Computed values

We ran r²SCAN on the Au-Cu-In-Bi compound Au2CuInBi (space group P3m1, #156) and found that its V/N is 21 Å3/atom.
We ran PET-MAD-S 1.6 (machine-learned potential) on the lithium aluminum sulfide LiAlS2 (space group P3m1, #156) (remark: without LO-TO splitting) and found that its top zone-centre optical mode is 582 cm^-1.
When the Ti-W-Cu compound Ti3W2Cu5 (space group P3m1, #156) (at 10 GPa) is calculated with EAM (force field), the V/N is 14 Å3/atom.
When Ge1 Hf1 O8 Sn2 (space group Pmmm, #47) (+0.8% biaxial strain in the (100) plane) is calculated with MACE-MPA-0 (machine-learned potential), the energy relative to the unstrained structure is 1.404 meV/atom and the average in-plane stress (tensile positive) is 2.317 GPa.
When the Co-Pd compound CoPd (space group Pmmn, #59) (+0.75% biaxial strain in the (010) plane) is calculated with GGA-PBEsol, the distance from cobalt to the furthest atom in its first coordination sphere is 2.951 Å and the strain perpendicular to the (010) plane is -1.117 %.
We ran PET-OMat-S (machine-learned potential) on the Ir-Al compound IrAl2 (space group Fm-3m, #225) and found that its formation energy is -0.7 eV per atom.
We ran GFN1-xTB (tight binding) on CuAu-ordered Ga2PAs (space group P-4m2) and found that its second-order elastic constant C44 is 39.54 GPa, its Poisson's ratio (Hill) is 0.281, its estimated Vickers hardness (empirical correlation) is 4.867 GPa, its polycrystalline P-wave velocity is 4.907 km s⁻¹, its vt (polycrystal) is 2.708 km s⁻¹ and its ΘD (elastic) is 315.1 K.
In experiments on SnS2 (CdI2 type (C6), P-3m1), the smallest direct gap is 2.88 eV (direct transition, optical absorption). We ran LDA on the tin sulfide SnS2 (space group Fd-3m, #227) and found that its calculated direct gap Eg,dir is 1.059 eV.
When Cl1 N1 Os2 P2 (space group Pc, #7) is calculated with SevenNet-0 (machine-learned potential), the formation energy is 0.0 eV per atom.
We ran HSE06@PBE on the tin cadmium oxide SnCdO2 (space group P4mm, #99) (on the lattice of SnMgO2) and found that its calculated energy band gap is 1.0 eV.
When ordered Hf0.75Zr0.25O2 (space group P-4m2, #115) is calculated with PET-MAD-S 1.6+D3(BJ) (machine-learned potential), the V/N is 11 Å3/atom.
When the Ti-Ru-Al compound Ti2RuAl (space group P4/mmm, #123) is calculated with PET-OMat-S (machine-learned potential), the compression modulus is 145 GPa.
When InAl3O6 (space group R3) (-1.5% biaxial strain in the (10-10) plane) is calculated with PET-MAD-S 1.6+D3(BJ) (machine-learned potential), the energy relative to the unstrained structure is 5.700 meV/atom and the average in-plane stress (tensile positive) is -6.643 GPa.
When ordered W0.5Mo0.5Te2 (space group P-6m2, #187) is calculated with LDA+SOC, the lowest ω_opt(Γ) (< 0 if imaginary) is 27.13 cm^-1.
When Cl2 Li5 N1 (space group R-3m, #166) (+1.5% uniaxial strain along [1-100]) is calculated with PBEsol+D3(BJ), the V/N is 13 Å3/atom.
Experimentally, unstrained MgO (Fm-3m) has a band gap of 7.7 eV (direct, optical). When wurtzite MgO (space group P6_3mc, #186) (-0.8% uniaxial strain along [1-100]) is calculated with PBE0@PBE, the calculated direct gap Eg,dir is 5.834 eV.
When the iron boride FeB (space group Pnma, #62) (-0.5% biaxial strain in the (001) plane) is calculated with MACE-MPA-0 (machine-learned potential), the energy relative to the unstrained structure is 0.596 meV/atom and the average in-plane stress (tensile positive) is -2.486 GPa.
When Ga4Al2SbPAs4 (space group C2) (-2% biaxial strain in the (001) plane) is calculated with HSE06@PBE, the calculated energy band gap is 1.3 eV.
When half-Heusler HfCoBi is calculated with r²SCAN, the formation energy is -0.3 eV per atom.
When the copper gallium aluminum oxide Cu2GaAlO4 (space group P-3m1, #164) (+2% uniaxial strain along [0001]) is calculated with PET-MAD-S 1.6+D3(BJ) (machine-learned potential), the energy relative to the unstrained structure is 6.395 meV/atom and the σ (uniaxial, tension positive) is 9.938 GPa.
Experimentally, unstrained AgCl (cerargyrite, Fm-3m) has a static permittivity of 12.3. When rock-salt AgCl (space group Fm-3m) (-0.5% biaxial strain in the (001) plane) is calculated with LDA, the static εr is 11.
We ran r²SCAN on Ge1 Si1 Sn1 (space group Pmm2, #25) (-1.5% uniaxial strain along [001]) and found that its distance from silicon to the furthest atom in its first coordination sphere is 2.581 Å and its mean transverse strain ε_trans is 0.442 %.
When zinc-blende AlP (space group F-43m, #216) is calculated with LDA, the V/N is 20 Å3/atom.
We ran PET-MAD-S 1.6 (machine-learned potential) on the lithium silver chloride Li4AgCl5 (space group R-3m, #166) and found that its formation energy is -1.8 eV per atom.